First-principles data

Q: What does r2SCAN give for half-Heusler HfPtGe (P = 10 GPa)?
A: The lowest optical phonon at the zone centre (negative if imaginary) is 190.7 cm⁻¹, the mean lattice thermal conductivity at 300 K is 24.87 W/(m K) and the mean lattice thermal conductivity at 300 K with a single isotope of each element is 25.63 W/(m K).

Task: estimate the PBEsol result for SrCa5Se6 (C2/m, no. 12).
Answer: lowest optical phonon at the zone centre (negative if imaginary) 97.77 cm⁻¹, mean electronic relative permittivity 5.766, mean lattice thermal conductivity at 300 K 7.754 W/(m K), mean lattice thermal conductivity at 300 K with a single isotope of each element 8.082 W/(m K) and long-wavelength refractive index (mean over directions) 2.401